Calculations on the (110) surface of ordered Cd0.5Zn0.5Sb2 in F222, No. 22 (4.6 Å film) with DFT-LDA (remark: doubtful: it includes the strain energy of another functional's geometry) yield a surface energy of 0.52 J/m2.
Calculations on the (11-20) surface of HfNbCN in R3m (7.9 Å film) with r2SCAN meta-GGA (remark: doubtful: it includes the strain energy of another functional's geometry) yield a surface energy of 3.13 J/m2.
With r2SCAN meta-GGA, we obtain for the (110) surface of YPtSb in F-43m (11.5 Å film) a surface energy of 1.25 J/m2.
With r2SCAN meta-GGA, we obtain for the (100) surface of PdRuGeSi in P21, No. 4 (14.4 Å film) a surface energy of 1.39 J/m2.
With DFT (PBE), we obtain for the (010) surface of ordered NiGe0.5Si0.5 in Pmc21, No. 26 (16.9 Å film) (remark: doubtful: it includes the strain energy of another functional's geometry) a surface energy of 1.91 J/m2.
Calculations on the (001) surface of TiO2 in Pnma, No. 62 (9.1 Å film) with MACE-MPA-0 (machine-learned potential) yield a surface energy of 0.84 J/m2. Measurements on TiO2 (rutile, P42/mnm) find a mean surface energy of 2.2 J/m² (anhydrous surface).
With DFT (PBEsol), we obtain for the (100) surface of ordered In0.25Al0.75As in I4/mmm, No. 139 (10.7 Å film) a surface energy of 0.41 J/m2.
Calculations on the (100) surface of MgAs2O6 in P42/mnm, No. 136 (8.9 Å film) with MACE-MPA-0 (machine-learned potential) yield a surface energy of 0.47 J/m2.
Calculations on the (001) surface of cotunnite-type SrH2 in Pnma (7.2 Å film) with rSCAN (remark: doubtful: it includes the strain energy of another functional's geometry) yield a surface energy of 0.59 J/m2.
With revPBE, we obtain for the (001) surface of Mo2WSi6 in C222, No. 21 (19.7 Å film) (remark: doubtful: it includes the strain energy of another functional's geometry) a surface energy of 1.88 J/m2.
Calculations on the (001) surface of SC16 GaAs (3.5 Å film) with DFT-LDA (remark: doubtful: it includes the strain energy of another functional's geometry) yield a surface energy of 0.51 J/m2. As measured, GaAs (F-43m) has a surface energy of 0.73 J/m² (single crystal, (110) face, indentation bend fracture).
With PET-OMat-S (machine-learned potential), we obtain for the (110) surface of Al2CuAg in P4mm, No. 99 (7.9 Å film) a surface energy of 1.00 J/m2.
With DFT (PBEsol), we obtain for the (11-20) surface of Sn2CGe in R3m, No. 160 (7.8 Å film) a surface energy of 0.64 J/m2.
Calculations on the (100) surface of Al5Cu3Ru2 in C2/m, No. 12 (6.1 Å film) with r2SCAN meta-GGA yield a surface energy of 2.22 J/m2.
With PW91, we obtain for the (100) surface of MnVC in I-4m2, No. 119 (3.9 Å film) (remark: doubtful: it includes the strain energy of another functional's geometry) a surface energy of 1.97 J/m2.
With DFT (PBEsol), we obtain for the (001) surface of WGe2 in I4/mmm, No. 139 (16.4 Å film) a surface energy of 1.85 J/m2.